At the optB88-vdW level, cubic BaNbO₃ shows an electronic DOS in a window of about ±0.4 eV centered on the Fermi energy of 0.249 states/eV per atom.